| Formula | Space group | Functional | Remark | Magnetic moment per atom [Bohr magnetons per atom] |
|---|---|---|---|---|
| Ba5SrMg2Si4O16 | P2/c | DFT-r2SCAN | - | 0.00 |
| CaRh3Ga2 | P6/mmm | DFT-r2SCAN | - | 0.00 |
| B5AsP4 | I-4 | r²SCAN+rVV10 | - | 0.00 |
| Nb15O37 | Fmmm | DFT-r2SCAN | - | 0.00 |
| InAlS2 | C2/c | DFT-r2SCAN | - | 0.00 |
| Ti2Ir | I4/mmm | DFT-r2SCAN | - | 0.00 |
| Ta10PdAu9N8 | Pmm2 | DFT-r2SCAN | - | 0.00 |
| Gd8OsTa7O32 | C2 | DFT-r2SCAN | the magnetic order is undecided | 0.06 |
| Ru3Ga2Al2 | I4/mmm | DFT-r2SCAN | - | 0.00 |
| Pt2Se3S | P-3m1 | r²SCAN+rVV10 | - | 0.00 |
| CoNiGe2 | Pmn2_1 | DFT-r2SCAN | the magnetic order is undecided | 0.00 |
| YGeTe | P-3m1 | vdW-DF3-opt2 | - | 0.00 |
| Hg2WMoO8 | Pc | DFT-r2SCAN | - | 0.00 |
| copper vanadium selenide (Cu3VSe4) | Pmn2_1 | DFT-r2SCAN | - | 0.00 |
| Cu3TaS4 | I-42m | DFT-HSE06 | - | 0.00 |
| LaY2AuO6 | P-1 | DFT-r2SCAN | - | 0.00 |
| CaNi2Rh3 | P6/mmm | DFT-r2SCAN | - | 0.00 |
| KSc3Zr2S6 | R-3m | DFT-r2SCAN | - | 0.00 |
| Sr3Te2Br2 | R-3m | r²SCAN+rVV10 | - | 0.00 |
| Sc2Hf5Ti2N10 | Cmcm | DFT-r2SCAN | - | 0.00 |
| LaRu3Si2 | P6/mmm | DFT-r2SCAN | - | 0.00 |
| CsOs8Si6As2 | P4/mmm | DFT-r2SCAN | - | 0.00 |
| Ni2ZnGe3 | R3m | DFT-r2SCAN | - | 0.00 |
| BaNi20N4 | P4/mmm | DFT-r2SCAN | the magnetic order is undecided | 0.31 |
| Na2Pb2TeSe2 | R-3m | DFT-r2SCAN | - | 0.00 |
| RbInAs | P2_1/c | r²SCAN+rVV10 | - | 0.00 |
| NaBa4Lu3H6O6 | R-3c | DFT-r2SCAN | - | 0.00 |
| ScCo2Zn | Fm-3m | DFT-r2SCAN | - | 0.00 |
| L12 Zr3Al | - | DFT-r2SCAN | - | 0.00 |
| Fe4As2O9 | P321 | r²SCAN+U | - | 0.00 |
| BaNi2(AsO4)2 | R-3 | DFT-r2SCAN | - | 0.00 |
| Li14Pt5B10C10 | R-3m | r²SCAN+D4 | - | 0.00 |